Relaxed structures from a DFT study of Mo at the coincidence interface of Ir(111) with Ti-terminated TiN(111)

They can include metastable forms and reference structures, such as a clean host or a free molecule. Learned potentials proposed many of the starting structures, and made any amorphous part.

A periodic cell (Ir95MoN39Ti52), relaxed in r2SCAN with the first 42 atoms held:
187
Lattice="10.8748 0 0 -5.4374 9.4178 0 5.4374 -3.1393 22.7769" pbc="T T T"
N 8.325 -2.415 18.509
N 11.258 -1.698 18.538
N 14.237 -1.001 18.509
N 6.295 -0.256 18.518
N 9.211 0.513 18.538
N 12.149 1.181 18.538
N 10.056 3.412 18.509
N 2.066 4.091 18.518
N 7.945 5.579 18.518
N -0.002 6.277 18.484
N 4.222 1.892 18.575
N 7.121 2.71 18.575
N 4.963 4.812 18.575
Ti 12.946 -2.128 19.702
Ti 5.066 -1.48 19.694
Ti 7.995 -0.733 19.702
Ti 10.873 -0.001 19.678
Ti 2.955 0.66 19.691
Ti 5.984 1.402 19.691
Ti 8.822 2.229 19.691
Ti 11.678 2.857 19.702
Ti 3.658 3.531 19.691
Ti 6.664 4.481 19.691
Ti 9.62 5.127 19.694
Ti 1.621 5.767 19.694
Ti 4.53 6.526 19.691
Ir 9.544 -0.803 21.832
Ir 12.232 -0.751 21.832
Ir 10.843 1.551 21.832
Ir -0.002 6.277 21.841
Ir 4.015 -0.765 21.875
Ir 6.721 -0.771 21.879
Ir 8.104 1.493 21.891
Ir 2.676 1.65 21.891
Ir 9.526 3.86 21.875
Ir 1.407 3.979 21.879
Ir 8.178 6.206 21.879
Ir 2.766 6.319 21.875
Ir 5.526 6.272 21.891
Ir 5.365 1.597 22.014
Ir 6.806 3.848 22.014
Ir 4.136 3.97 22.014
Ir -0.028 1.561 1.379
Ir 2.7 1.571 1.366
Ir 5.457 1.572 1.367
Ir 8.158 1.559 1.368
Ir -1.408 3.924 1.404
Ir 1.315 3.899 1.403
Ir 4.062 3.902 1.365
Ir 6.778 3.944 1.367
Ir 2.735 6.243 1.403
Ir -2.727 6.325 1.399
Ir -0.004 6.281 1.441
Ir 5.438 6.293 1.367
Ir 1.395 8.615 1.4
Ir 4.092 8.623 1.38
Ir -4.084 8.66 1.377
Ir -1.343 8.672 1.405
Ir 1.348 0.788 3.571
Ir 4.072 0.805 3.599
Ir 6.794 0.787 3.596
Ir 9.506 0.782 3.593
Ir -0.025 3.137 3.601
Ir 2.706 3.141 3.597
Ir 5.428 3.144 3.596
Ir 8.135 3.139 3.602
Ir -1.388 5.507 3.59
Ir 1.356 5.483 3.611
Ir 4.094 5.49 3.576
Ir 6.788 5.5 3.595
Ir 2.729 7.836 3.601
Ir -2.725 7.872 3.601
Ir 0.001 7.858 3.611
Ir 5.437 7.851 3.592
Ir 2.706 0.012 5.809
Ir 5.443 0.011 5.813
Ir 8.166 0.008 5.815
Ir 10.87 0.01 5.814
Ir 1.347 2.362 5.835
Ir 4.072 2.352 5.82
Ir 6.792 2.37 5.824
Ir 9.501 2.36 5.814
Ir -0.004 4.696 5.819
Ir 2.698 4.689 5.825
Ir 5.415 4.715 5.817
Ir 8.135 4.727 5.811
Ir -1.374 7.074 5.798
Ir 1.36 7.066 5.8
Ir 4.068 7.06 5.814
Ir 6.774 7.079 5.816
Ir 4.102 -0.753 8.007
Ir 6.829 -0.781 8.001
Ir 9.517 -0.801 8.045
Ir 12.232 -0.753 8.041
Ir 2.717 1.584 8.038
Ir 5.443 1.591 8.028
Ir 8.139 1.59 8.041
Ir 10.844 1.587 8.041
Mo 1.329 3.895 8.031
Ir 4.048 3.905 8.033
Ir 6.763 3.944 8.033
Ir 9.477 3.952 8.011
Ir 2.7 6.233 8.007
Ir -0.012 6.281 7.966
Ir 5.411 6.269 8.04
Ir 8.124 6.318 8.004
Ir 1.265 5.46 10.185
Ir -1.386 5.575 10.178
Ir 0.05 7.84 10.164
Ir 4.134 0.78 10.305
Ir 6.842 0.769 10.302
Ir 9.498 0.756 10.35
Ir -0.113 3.14 10.293
Ir 2.658 3.102 10.299
Ir 5.422 3.147 10.35
Ir 8.117 3.213 10.311
Ir 3.998 5.443 10.313
Ir 6.762 5.558 10.304
Ir 2.737 7.777 10.289
Ir -2.682 7.932 10.288
Ir 5.449 7.875 10.343
Ir 1.317 0.812 10.365
Ti 4.898 -1.421 12.497
Ti 7.92 -0.668 12.496
Ti 10.875 -0.003 12.507
Ti 2.879 0.717 12.487
Ti 5.805 1.472 12.491
Ti 8.797 2.123 12.489
Ti 0.913 2.887 12.497
Ti 3.821 3.645 12.501
Ti 6.694 4.284 12.494
Ti 9.654 4.929 12.495
Ti 1.795 5.866 12.505
Ti 4.64 6.551 12.482
Ti 7.494 7.178 12.492
N 9.599 -1.189 13.646
N 12.536 -0.523 13.647
N 10.489 1.693 13.646
N 0.477 4.596 13.617
N -1.683 6.698 13.612
N 1.22 7.513 13.609
N 4.58 0.244 13.664
N 7.51 0.994 13.677
N 2.551 2.406 13.673
N 5.439 3.134 13.703
N 8.367 3.833 13.67
N 3.377 5.318 13.674
N 6.259 5.999 13.677
Ti 6.265 -0.238 14.843
Ti 2.106 4.101 14.849
Ti 7.947 5.536 14.844
Ti 0.003 6.271 14.81
Ti 11.28 -1.701 14.869
Ti 3.333 -0.984 14.855
Ti 9.204 0.495 14.869
Ti 12.143 1.193 14.868
Ti 4.189 1.919 14.862
Ti 7.112 2.661 14.861
Ti 10.057 3.369 14.855
Ti 5.014 4.824 14.863
Ti 2.929 7.016 14.855
N 12.958 -2.19 16.087
N 5.016 -1.457 16.074
N 7.941 -0.715 16.086
N 10.875 -0.004 16.093
N 2.934 0.706 16.099
N 5.859 1.448 16.111
N 8.792 2.182 16.099
N 11.727 2.892 16.088
N 3.768 3.612 16.113
N 6.688 4.343 16.113
N 9.626 5.067 16.075
N 1.672 5.796 16.076
N 4.587 6.517 16.1
Ti 6.686 -1.928 17.325
Ti 9.606 -1.201 17.317
Ti 12.546 -0.503 17.317
Ti 4.611 0.229 17.341
Ti 7.542 0.975 17.331
Ti 10.471 1.693 17.317
Ti 2.51 2.393 17.332
Ti 8.367 3.874 17.342
Ti 0.426 4.587 17.326
Ti 3.333 5.305 17.342
Ti 6.257 6.041 17.332
Ti 9.198 6.749 17.327
Ti 5.437 3.137 17.379

A periodic cell (Ir95MoN39Ti52), relaxed in r2SCAN with the first 42 atoms held:
187
Lattice="10.8748 0 0 -5.4374 9.4178 0 5.4374 -3.1393 22.7769" pbc="T T T"
N 8.325 -2.415 18.509
N 11.258 -1.698 18.538
N 14.237 -1.001 18.509
N 6.295 -0.256 18.518
N 9.211 0.513 18.538
N 12.149 1.181 18.538
N 10.056 3.412 18.509
N 2.066 4.091 18.518
N 7.945 5.579 18.518
N -0.002 6.277 18.484
N 4.222 1.892 18.575
N 7.121 2.71 18.575
N 4.963 4.812 18.575
Ti 12.946 -2.128 19.702
Ti 5.066 -1.48 19.694
Ti 7.995 -0.733 19.702
Ti 10.873 -0.001 19.678
Ti 2.955 0.66 19.691
Ti 5.984 1.402 19.691
Ti 8.822 2.229 19.691
Ti 11.678 2.857 19.702
Ti 3.658 3.531 19.691
Ti 6.664 4.481 19.691
Ti 9.62 5.127 19.694
Ti 1.621 5.767 19.694
Ti 4.53 6.526 19.691
Ir 9.544 -0.803 21.832
Ir 12.232 -0.751 21.832
Ir 10.843 1.551 21.832
Ir -0.002 6.277 21.841
Ir 4.015 -0.765 21.875
Ir 6.721 -0.771 21.879
Ir 8.104 1.493 21.891
Ir 2.676 1.65 21.891
Ir 9.526 3.86 21.875
Ir 1.407 3.979 21.879
Ir 8.178 6.206 21.879
Ir 2.766 6.319 21.875
Ir 5.526 6.272 21.891
Ir 5.365 1.597 22.014
Ir 6.806 3.848 22.014
Ir 4.136 3.97 22.014
Ir -0.026 1.561 1.379
Ir 2.701 1.571 1.368
Ir 5.458 1.572 1.367
Ir 8.159 1.559 1.368
Ir -1.408 3.926 1.405
Ir 1.318 3.899 1.397
Ir 4.064 3.902 1.367
Ir 6.778 3.945 1.366
Ir 2.737 6.24 1.404
Ir -2.727 6.325 1.398
Ir -0.004 6.28 1.444
Ir 5.441 6.291 1.369
Ir 1.396 8.614 1.398
Ir 4.094 8.621 1.379
Ir -4.081 8.658 1.379
Ir -1.341 8.672 1.403
Ir 1.35 0.796 3.593
Ir 4.076 0.801 3.6
Ir 6.796 0.783 3.597
Ir 9.505 0.78 3.594
Ir -0.025 3.124 3.58
Ir 2.709 3.14 3.597
Ir 5.433 3.142 3.592
Ir 8.137 3.138 3.601
Ir -1.374 5.501 3.61
Ir 1.356 5.484 3.61
Ir 4.083 5.486 3.6
Ir 6.793 5.501 3.597
Ir 2.74 7.842 3.579
Ir 5.441 7.85 3.594
Ir -2.73 7.878 3.58
Ir 0.004 7.858 3.608
Ir 2.716 0 5.812
Ir 5.45 0.012 5.809
Ir 8.166 0.004 5.809
Ir 10.869 0.004 5.822
Ir 1.345 2.346 5.811
Ir 4.072 2.348 5.824
Ir 6.799 2.364 5.823
Ir 9.511 2.364 5.812
Ir -0.015 4.72 5.817
Ir 2.712 4.692 5.809
Ir 5.423 4.717 5.823
Ir 8.133 4.725 5.81
Ir -1.355 7.072 5.817
Ir 1.35 7.056 5.816
Ir 4.067 7.066 5.812
Ir 6.783 7.081 5.81
Ir 4.117 -0.762 8.01
Ir 6.83 -0.789 7.998
Ir 9.518 -0.802 8.042
Ir 12.243 -0.761 8.043
Ir 2.727 1.575 8.044
Ir 5.454 1.583 8.027
Ir 8.143 1.589 8.043
Ir 10.843 1.58 8.043
Ir 1.323 3.902 8
Ir 4.066 3.906 8.027
Ir 6.772 3.945 8.027
Ir 9.471 3.963 8.011
Ir 2.701 6.235 8.007
Mo -0.01 6.285 8.003
Ir 5.42 6.272 8.042
Ir 8.137 6.322 7.999
Ir 1.294 5.448 10.18
Ir -1.393 5.574 10.185
Ir 0.063 7.84 10.179
Ir 1.325 0.811 10.348
Ir 4.141 0.784 10.302
Ir 6.849 0.77 10.305
Ir 9.506 0.759 10.343
Ir 2.663 3.108 10.308
Ir 5.432 3.146 10.342
Ir -0.097 3.159 10.297
Ir 8.12 3.212 10.303
Ir 4.023 5.444 10.3
Ir 6.773 5.561 10.308
Ir 2.74 7.77 10.292
Ir -2.67 7.929 10.298
Ir 5.459 7.871 10.345
Ti 4.885 -1.429 12.509
Ti 7.917 -0.665 12.493
Ti 10.874 -0.008 12.506
Ti 2.879 0.721 12.485
Ti 5.804 1.472 12.49
Ti 8.802 2.126 12.483
Ti 0.905 2.882 12.494
Ti 3.814 3.642 12.491
Ti 6.693 4.283 12.491
Ti 9.663 4.93 12.507
Ti 1.772 5.885 12.507
Ti 4.631 6.55 12.484
Ti 7.489 7.178 12.492
N 9.596 -1.188 13.645
N 12.534 -0.522 13.646
N 10.488 1.69 13.646
N 0.476 4.595 13.619
N -1.69 6.699 13.62
N 1.216 7.52 13.616
N 4.576 0.245 13.665
N 7.509 0.996 13.675
N 2.547 2.407 13.675
N 5.437 3.134 13.7
N 8.367 3.833 13.666
N 3.369 5.32 13.668
N 6.254 5.998 13.676
Ti 6.262 -0.237 14.843
Ti 2.103 4.105 14.846
Ti 7.944 5.535 14.844
Ti 0 6.273 14.817
Ti 11.276 -1.702 14.869
Ti 3.328 -0.983 14.858
Ti 9.202 0.496 14.867
Ti 12.141 1.193 14.868
Ti 4.188 1.921 14.86
Ti 7.111 2.662 14.859
Ti 10.054 3.367 14.858
Ti 5.01 4.823 14.86
Ti 2.926 7.019 14.856
N 12.955 -2.19 16.088
N 5.014 -1.457 16.076
N 7.939 -0.714 16.087
N 10.873 -0.004 16.092
N 2.933 0.707 16.099
N 5.858 1.45 16.111
N 8.79 2.182 16.099
N 11.726 2.893 16.088
N 3.766 3.613 16.112
N 6.686 4.343 16.112
N 9.624 5.066 16.076
N 1.671 5.797 16.076
N 4.585 6.517 16.099
Ti 6.685 -1.928 17.327
Ti 9.606 -1.2 17.317
Ti 12.544 -0.502 17.317
Ti 4.609 0.23 17.341
Ti 7.542 0.976 17.33
Ti 10.47 1.693 17.316
Ti 2.509 2.393 17.331
Ti 8.366 3.874 17.341
Ti 0.426 4.587 17.327
Ti 3.333 5.305 17.341
Ti 6.255 6.041 17.331
Ti 9.197 6.749 17.328
Ti 5.436 3.137 17.378

A periodic cell (Ir95MoN39Ti52), relaxed in r2SCAN with the first 42 atoms held:
187
Lattice="10.8748 0 0 -5.4374 9.4178 0 5.4374 -3.1393 22.7769" pbc="T T T"
N 8.325 -2.415 18.509
N 11.258 -1.698 18.538
N 14.237 -1.001 18.509
N 6.295 -0.256 18.518
N 9.211 0.513 18.538
N 12.149 1.181 18.538
N 10.056 3.412 18.509
N 2.066 4.091 18.518
N 7.945 5.579 18.518
N -0.002 6.277 18.484
N 4.222 1.892 18.575
N 7.121 2.71 18.575
N 4.963 4.812 18.575
Ti 12.946 -2.128 19.702
Ti 5.066 -1.48 19.694
Ti 7.995 -0.733 19.702
Ti 10.873 -0.001 19.678
Ti 2.955 0.66 19.691
Ti 5.984 1.402 19.691
Ti 8.822 2.229 19.691
Ti 11.678 2.857 19.702
Ti 3.658 3.531 19.691
Ti 6.664 4.481 19.691
Ti 9.62 5.127 19.694
Ti 1.621 5.767 19.694
Ti 4.53 6.526 19.691
Ir 9.544 -0.803 21.832
Ir 12.232 -0.751 21.832
Ir 10.843 1.551 21.832
Ir -0.002 6.277 21.841
Ir 4.015 -0.765 21.875
Ir 6.721 -0.771 21.879
Ir 8.104 1.493 21.891
Ir 2.676 1.65 21.891
Ir 9.526 3.86 21.875
Ir 1.407 3.979 21.879
Ir 8.178 6.206 21.879
Ir 2.766 6.319 21.875
Ir 5.526 6.272 21.891
Ir 5.365 1.597 22.014
Ir 6.806 3.848 22.014
Ir 4.136 3.97 22.014
Ir -0.027 1.566 1.377
Ir 2.7 1.577 1.365
Ir 5.458 1.577 1.364
Ir 8.159 1.565 1.365
Ir -1.407 3.929 1.403
Ir 1.317 3.905 1.399
Ir 4.064 3.909 1.366
Ir 6.778 3.951 1.363
Ir 2.738 6.249 1.403
Ir -2.727 6.331 1.407
Ir -0.001 6.285 1.44
Ir 5.44 6.298 1.365
Ir 1.396 8.62 1.397
Ir 4.094 8.628 1.378
Ir -4.082 8.666 1.376
Ir -1.341 8.679 1.401
Ir 1.348 0.808 3.585
Ir 4.078 0.816 3.593
Ir 6.796 0.797 3.594
Ir 9.506 0.791 3.59
Ir -0.025 3.145 3.598
Ir 2.711 3.15 3.596
Ir 8.136 3.147 3.597
Ir 5.432 3.152 3.589
Ir -1.378 5.512 3.6
Ir 1.36 5.495 3.606
Ir 4.084 5.496 3.595
Ir 6.792 5.511 3.586
Ir 2.731 7.849 3.597
Ir -2.723 7.883 3.59
Ir 0.005 7.871 3.606
Ir 5.439 7.862 3.588
Ir 2.713 0.009 5.785
Ir 5.447 0.027 5.809
Ir 8.167 0.023 5.809
Ir 10.872 0.02 5.819
Ir 1.352 2.361 5.811
Ir 4.076 2.368 5.82
Ir 6.793 2.382 5.818
Ir 9.508 2.375 5.816
Ir -0.024 4.728 5.78
Ir 2.713 4.704 5.809
Ir 5.436 4.733 5.795
Ir 8.133 4.74 5.809
Ir -1.375 7.094 5.792
Ir 1.364 7.076 5.799
Ir 4.074 7.075 5.814
Ir 6.779 7.091 5.807
Ir 6.832 -0.76 8.003
Ir 9.526 -0.785 8.046
Ir 4.102 -0.732 8.005
Ir 12.239 -0.741 8.037
Ir 2.726 1.589 8.044
Ir 5.459 1.597 8.027
Ir 8.145 1.608 8.045
Ir 10.837 1.589 8.042
Ir 1.332 3.903 8.022
Ir 6.766 3.959 8.028
Ir 9.471 3.97 8.01
Ir -0.018 6.305 7.959
Ir 2.711 6.263 8.001
Ir 5.418 6.281 8.037
Ir 8.122 6.336 8.005
Ir 4.069 3.912 8.057
Mo 2.653 3.159 10.166
Ir 1.28 5.498 10.152
Ir -1.381 5.602 10.177
Ir 0.052 7.866 10.169
Ir 4.125 0.826 10.302
Ir 6.849 0.797 10.309
Ir 9.514 0.781 10.347
Ir -0.083 3.182 10.31
Ir 8.127 3.24 10.309
Ir 3.998 5.457 10.316
Ir 6.762 5.581 10.311
Ir 2.749 7.799 10.28
Ir -2.678 7.962 10.299
Ir 1.339 0.856 10.367
Ir 5.434 3.168 10.354
Ir 5.462 7.901 10.358
Ti 4.901 -1.437 12.501
Ti 7.914 -0.677 12.494
Ti 10.87 -0.018 12.514
Ti 2.874 0.711 12.489
Ti 5.804 1.467 12.494
Ti 8.792 2.116 12.48
Ti 0.89 2.86 12.526
Ti 3.815 3.63 12.541
Ti 6.693 4.281 12.496
Ti 9.649 4.918 12.492
Ti 1.793 5.833 12.489
Ti 4.643 6.543 12.488
Ti 7.497 7.173 12.49
N 9.594 -1.196 13.649
N 0.474 4.586 13.618
N -1.684 6.69 13.614
N 1.222 7.498 13.605
N 12.534 -0.532 13.652
N 4.578 0.232 13.664
N 7.506 0.986 13.678
N 10.48 1.681 13.656
N 2.549 2.397 13.69
N 5.44 3.126 13.707
N 8.366 3.826 13.67
N 3.38 5.314 13.682
N 6.259 5.995 13.68
Ti 6.265 -0.246 14.843
Ti 7.946 5.532 14.845
Ti 0.003 6.263 14.809
Ti 2.927 7.006 14.85
Ti 11.277 -1.71 14.872
Ti 3.332 -0.993 14.857
Ti 9.199 0.491 14.869
Ti 12.146 1.188 14.87
Ti 4.189 1.907 14.871
Ti 7.11 2.656 14.862
Ti 10.048 3.362 14.86
Ti 2.103 4.095 14.859
Ti 5.016 4.817 14.87
N 12.957 -2.194 16.089
N 5.016 -1.463 16.074
N 7.939 -0.721 16.086
N 10.873 -0.008 16.094
N 2.933 0.701 16.102
N 5.859 1.443 16.113
N 8.789 2.177 16.101
N 11.724 2.888 16.093
N 3.768 3.608 16.116
N 6.689 4.34 16.115
N 9.624 5.063 16.076
N 1.671 5.792 16.077
N 4.585 6.514 16.102
Ti 6.685 -1.931 17.325
Ti 9.604 -1.202 17.319
Ti 12.545 -0.505 17.318
Ti 4.611 0.225 17.343
Ti 7.541 0.973 17.331
Ti 10.47 1.691 17.318
Ti 2.509 2.391 17.334
Ti 8.365 3.873 17.342
Ti 0.425 4.585 17.328
Ti 3.333 5.305 17.343
Ti 6.258 6.04 17.332
Ti 9.199 6.747 17.327
Ti 5.436 3.135 17.38

A slab (Ir95MoN39Ti52, net moment 8.3 μB), relaxed in r2SCAN with the first 42 atoms held:
187
Lattice="10.8748 0 0 -5.4374 9.4178 0 0 0 33.45" pbc="T T F"
N 9.21 0.513 12.511
N 1.273 1.18 12.511
N 4.221 1.892 12.548
N 7.12 2.71 12.548
N -0.82 3.412 12.482
N 2.065 4.091 12.491
N 4.962 4.812 12.548
N -2.931 5.579 12.491
N -0.003 6.277 12.458
N 2.887 7.002 12.482
N 5.82 7.72 12.511
N -2.076 8.417 12.482
N 0.857 9.162 12.491
Ti 2.953 0.66 13.664
Ti 5.983 1.402 13.664
Ti 8.821 2.228 13.664
Ti 0.802 2.857 13.676
Ti 3.657 3.531 13.664
Ti 6.663 4.481 13.664
Ti -1.256 5.127 13.667
Ti 1.619 5.767 13.667
Ti 4.529 6.525 13.664
Ti -3.367 7.29 13.676
Ti -0.372 7.937 13.667
Ti 2.556 8.684 13.676
Ti 5.435 9.417 13.651
Ir -0.034 1.551 15.805
Ir -1.351 3.859 15.848
Ir -0.003 6.277 15.814
Ir 2.764 6.319 15.848
Ir 4.106 8.614 15.805
Ir -4.081 8.667 15.805
Ir -1.423 8.653 15.848
Ir 8.103 1.493 15.865
Ir 2.675 1.649 15.865
Ir 1.406 3.979 15.853
Ir -2.698 6.206 15.853
Ir 5.525 6.271 15.865
Ir 1.283 8.647 15.853
Ir 5.364 1.596 15.988
Ir 6.804 3.847 15.988
Ir 4.135 3.97 15.988
Ti 2.924 0.724 6.503
Ti 5.852 1.449 6.508
Ti 8.779 2.172 6.503
Ti 0.834 2.896 6.502
Ti 3.762 3.621 6.509
Ti 6.687 4.345 6.509
Ti -1.259 5.067 6.503
Ti 1.672 5.795 6.503
Ti 4.598 6.518 6.503
Ti -3.351 7.243 6.502
Ti -0.424 7.97 6.503
Ti 2.506 8.693 6.502
Ti 5.434 9.417 6.5
N 4.599 0.241 7.615
N 7.526 0.969 7.614
N -0.42 1.69 7.61
N 2.51 2.411 7.615
N 5.434 3.138 7.619
N 8.36 3.863 7.615
N 0.416 4.585 7.61
N 3.343 5.31 7.615
N 6.267 6.034 7.614
N -1.678 6.76 7.61
N 1.252 7.486 7.61
N 4.178 8.21 7.609
N -3.768 8.931 7.61
Ti 9.199 0.485 8.817
Ti 1.255 1.204 8.817
Ti 4.184 1.93 8.829
Ti 7.106 2.66 8.829
Ti -0.842 3.381 8.82
Ti 2.087 4.099 8.818
Ti 5.013 4.824 8.829
Ti -2.935 5.556 8.818
Ti -0.003 6.277 8.812
Ti 2.925 6.998 8.819
Ti 5.85 7.725 8.817
Ti -2.091 8.452 8.82
Ti 0.839 9.177 8.818
N 2.929 0.716 10.066
N 5.856 1.452 10.076
N 8.783 2.179 10.066
N 0.84 2.892 10.06
N 3.763 3.615 10.075
N 6.683 4.346 10.075
N -1.259 5.07 10.054
N 1.67 5.793 10.054
N 4.589 6.518 10.066
N -3.356 7.239 10.06
N -0.421 7.968 10.054
N 2.506 8.7 10.06
N 5.434 9.416 10.063
Ti 4.613 0.233 11.319
Ti 7.543 0.978 11.312
Ti -0.409 1.695 11.297
Ti 2.509 2.391 11.312
Ti 8.36 3.878 11.319
Ti 0.423 4.585 11.309
Ti 3.33 5.301 11.318
Ti 6.251 6.044 11.312
Ti -1.68 6.753 11.31
Ti 1.249 7.492 11.309
Ti 4.168 8.217 11.297
Ti -3.768 8.919 11.297
Ti 5.434 3.138 11.352
Ir 1.343 0.805 18.112
Ir 9.502 0.764 18.112
Ir 0.006 3.152 18.119
Ir -1.343 5.48 18.136
Ir 1.358 5.517 18.136
Ir 6.835 5.472 18.148
Ir -2.713 7.832 18.116
Ir -0.025 7.835 18.137
Ir 2.698 7.847 18.115
Ir 5.458 7.848 18.118
Ir 4.029 0.779 18.155
Ir 6.759 0.757 18.153
Ir 5.435 3.143 18.194
Ir 8.176 3.103 18.156
Ir 2.712 3.184 18.151
Ir 4.093 5.53 18.153
Ir 8.143 0.004 20.327
Ir -1.349 2.339 20.346
Ir 1.36 2.351 20.344
Ir 0.008 4.705 20.345
Ir -1.371 7.056 20.346
Ir 1.356 7.073 20.346
Ir 4.081 7.08 20.347
Ir 6.791 7.061 20.345
Ir -2.73 9.416 20.33
Ir 5.435 9.413 20.336
Ir 6.797 2.344 20.369
Ir 4.067 2.357 20.369
Ir -2.711 4.694 20.355
Ir 2.726 4.727 20.355
Ir 5.443 4.704 20.35
Ir -0.021 9.413 20.359
Ir -0.001 1.561 22.577
Ir 2.711 1.562 22.581
Ir 5.435 1.565 22.583
Ir 8.16 1.562 22.582
Ir -1.361 3.919 22.575
Ir 1.358 3.92 22.574
Ir 4.076 3.927 22.581
Ir 6.795 3.925 22.582
Ir -2.725 6.279 22.572
Ir -0.003 6.28 22.569
Ir 2.72 6.282 22.571
Ir 5.435 6.292 22.582
Ir -4.091 8.626 22.581
Ir -1.368 8.63 22.575
Ir 1.362 8.632 22.574
Ir 4.087 8.628 22.582
Ir 1.348 0.76 24.783
Ir 4.072 0.779 24.787
Ir 6.8 0.779 24.787
Ir 9.527 0.762 24.783
Ir 0.001 3.13 24.78
Ir 2.719 3.136 24.775
Ir 5.436 3.142 24.788
Ir 8.155 3.135 24.777
Ir -1.366 5.494 24.777
Ir 1.364 5.497 24.777
Ir 4.088 5.513 24.78
Ir 6.782 5.512 24.78
Ir -2.746 7.846 24.78
Ir -0.004 7.848 24.773
Ir 2.74 7.849 24.78
Mo 5.434 7.847 24.861
Ir -1.362 2.361 26.947
Ir 1.364 2.36 26.948
Ir 4.071 2.354 26.946
Ir 6.802 2.357 26.948
Ir 0.001 4.707 26.941
Ir 2.711 4.7 26.945
Ir 8.16 4.698 26.945
Ir -1.352 7.059 26.944
Ir 1.348 7.061 26.943
Ir -0.002 9.408 26.946
Ir 5.435 4.714 26.961
Ir 4.09 7.071 26.974
Ir 6.779 7.067 26.973
Ir -2.727 9.411 26.962
Ir 2.723 9.415 26.963
Ir 5.435 9.397 26.975
